Computed values

| Compound | Symmetry | System | Method | Median group speed of heat-carrying modes in the direction of best heat conduction [km s⁻¹] | τ_median of heat carriers along the axis of largest κ [ps] |
|---|---|---|---|---|---|
| Li3Ga(BO3)2 | #2 | at 300 K | DFT (r2SCAN) | 2.9 | 7.8 |